Calculated properties

crystal & symmetry & theory & remark & E_form [eV/atom] \\
\hline
Sn2GeSiO8 & Pm & WC & doubtful: it includes the strain energy of another functional's geometry & -1.88 \\